Simulation summary

ωB97M-V/SMD//B3LYP-D4 with 12 explicit outer waters and a learned potential's vibrations run on aqueous conversion of [SiF3(OH)(H2O)2] (octahedral, singlet) to [SiF3(OH)] (tetrahedral, singlet), water in the balanced reaction taken as liquid (remark: not checked against measurements; unsure by about 10 kJ/mol) finished: standard Gibbs energy change (ΔG°, 25 °C) = 25.0 kJ mol⁻¹
ωB97M-V/SMD//B3LYP-D4 with no outer waters run on aqueous conversion of [Fe(C6H4NO2)(H2O)4]²⁺ (octahedral, sextet, ligand bound by 1 carboxyl O and 1 ring N) to [Fe(C6H5NO2)(OH)(H2O)3]²⁺ (octahedral, sextet, ligand bound by 2 carboxyl O, protonated at ring N), balanced by liquid water; ligand, in any protonation state: picolinate (remark: not checked against measurements) finished: standard Gibbs energy change (ΔG°, 25 °C) = 21.1 kJ mol⁻¹
ωB97M-V/SMD//B3LYP-D4 with no outer waters run on aqueous conversion of [Co(C2H3O2)(H2O)5]²⁺ (octahedral, singlet, ligand bound by 1 carboxyl O) to [Co(C2H3O2)(H2O)4]²⁺ (octahedral, singlet, ligand bound by 2 carboxyl O), balanced by liquid water; ligand, in any protonation state: acetate (remark: not checked against measurements) finished: standard Gibbs energy change (ΔG°, 25 °C) = 8.8 kJ mol⁻¹
LC-ωPBE-D3(BJ)/SMD//B3LYP-D4 with no outer waters run on the aqueous conversion of [NbO(C2H4NO2)(OH)2(H2O)] (distorted octahedral, singlet, ligand bound by 1 amine N and 1 carboxyl O) to [NbO(C2H4NO2)(OH)2] (square pyramidal, singlet, ligand bound by 1 amine N and 1 carboxyl O), balanced by liquid water; ligand, in any protonation state: glycinate (remark: not checked against measurements) finished: standard Gibbs energy change (ΔG°, 25 °C) = 7.9 kJ mol⁻¹
r2SCAN-D4/SMD//B3LYP-D4 with no outer waters run on aqueous conversion of [Y(H2O)8]³⁺ (square antiprismatic, singlet) to [Y(H2O)9]³⁺ (tricapped trigonal prismatic, singlet), water in the balanced reaction taken as liquid (remark: not checked against measurements) finished: standard Gibbs energy change (ΔG°, 25 °C) = 11.7 kJ mol⁻¹
LC-ωPBE-D3(BJ)/SMD//B3LYP-D4 with no outer waters run on the aqueous conversion of [In(HO2)2(H2O)5]⁺ (capped octahedral, singlet, ligand bound by 2 O, protonated at O ×2) to [In(HO2)(H2O2)(OH)(H2O)3]⁺ (octahedral, singlet, ligand bound by 1 O and 1 OH, protonated at O ×2 and coordinated O), balanced by liquid water; ligand, in any protonation state: peroxide (remark: not checked against measurements) finished: standard Gibbs energy change (ΔG°, 25 °C) = -22.3 kJ mol⁻¹
ωB97M-V/SMD//B3LYP-D4 with no outer waters run on aqueous conversion of [Pb(C3H4N2)(H2O)3]²⁺ (distorted seesaw, singlet, ligand bound by 1 ring N, protonated at ring N) to [Pb(C3H4N2)(H2O)5]²⁺ (pentagonal pyramidal, singlet, ligand bound by 1 ring N, protonated at ring N), balanced by liquid water; ligand, in any protonation state: imidazole (remark: not checked against measurements) finished: standard Gibbs energy change (ΔG°, 25 °C) = 14.3 kJ mol⁻¹
ωB97M-V/SMD//B3LYP-D4 with no outer waters run on aqueous conversion of [Zn(C2H8N2)(OH)(H2O)2]⁺ (distorted trigonal bipyramidal, singlet, ligand bound by 2 amine N) to [Zn(C2H8N2)(OH)(H2O)]⁺ (tetrahedral, singlet, ligand bound by 2 amine N), balanced by liquid water; ligand, in any protonation state: ethylenediamine (remark: not checked against measurements) finished: standard Gibbs energy change (ΔG°, 25 °C) = -6.0 kJ mol⁻¹
LC-ωPBE-D3(BJ)/SMD//B3LYP-D4 with no outer waters run on aqueous conversion of [TeCl4(H2O)2] (octahedral, singlet) to [TeCl4(H2O)] (square pyramidal, singlet), water in the balanced reaction taken as liquid (remark: not checked against measurements) finished: standard Gibbs energy change (ΔG°, 25 °C) = -11.0 kJ mol⁻¹
ωB97M-V/SMD//B3LYP-D4 with no outer waters run on aqueous conversion of [MnCl3(H2O)3] (octahedral, quintet) to [MnCl3(H2O)2] (square pyramidal, quintet), water in the balanced reaction taken as liquid (remark: not checked against measurements) finished: standard Gibbs energy change (ΔG°, 25 °C) = 12.2 kJ mol⁻¹
r2SCAN-D4/SMD//B3LYP-D4 with no outer waters run on aqueous conversion of [In(C3H2O4)(H2O)4]⁺ (octahedral, singlet, ligand bound by 2 carboxyl O) to [In(C3H3O4)(OH)(H2O)4]⁺ (octahedral, singlet, ligand bound by 1 carboxyl O, protonated at carboxyl O), balanced by liquid water; ligand, in any protonation state: malonate (remark: not checked against measurements) finished: standard Gibbs energy change (ΔG°, 25 °C) = 10.9 kJ mol⁻¹
ωB97M-V/SMD//B3LYP-D4 with no outer waters run on aqueous conversion of [Ba(C2H4NO2)(H2O)8]⁺ (distorted tricapped trigonal prismatic, singlet, ligand bound by 1 carboxyl O) to [Ba(C2H4NO2)(H2O)6]⁺ (dodecahedral, singlet, ligand bound by 2 carboxyl O), balanced by liquid water; ligand, in any protonation state: glycinate (remark: not checked against measurements) finished: standard Gibbs energy change (ΔG°, 25 °C) = -2.4 kJ mol⁻¹